Calculated properties

According to r2SCAN+rVV10, Sn4SbSe7 (P-3m1) has a B0 of 38 GPa.
According to r2SCAN, V5Mo (P-3m1) has a B0 of 158 GPa.
According to r2SCAN+rVV10, KPd₂In₃ (#63) has a B0 of 55 GPa.
According to r2SCAN, Ni₆ZnSb (#187) has a B0 of 188 GPa.
According to r2SCAN, Dy₉Al₅S₂₁ (#146) has a B0 of 69 GPa.
At the r2SCAN level, Rb₃Au₃Sb₂ (#166) shows a B0 of 19 GPa.
According to r2SCAN, Au4In3Pb3 (P3m1) has a B0 of 68 GPa.
According to r2SCAN+rVV10, Cs3B3Se10 (P-1) has a B0 of 19 GPa.
According to r2SCAN+rVV10, defect chalcopyrite HgAl₂S₄ has a B0 of 46 GPa.
At the r2SCAN+rVV10 level, Y₂AuSn (#38) shows a B0 of 81 GPa.
At the r2SCAN level, Sc₃TaRu₄ (#139) shows a B0 of 183 GPa.
According to r2SCAN+rVV10, KAgGeF₆ (#149) has a B0 of 30 GPa.
At the r2SCAN level, Y3Rh (Pnma) (no spin) shows a B0 of 56 GPa.
According to r2SCAN+U, Sr₂Cu(AsO₄)₂ (#12) has a B0 of 64 GPa.
At the r2SCAN+D4 level, GeTeS (#14) shows a B0 of 17 GPa.
At the r2SCAN level, CaVO₂ (#166) shows a B0 of 151 GPa.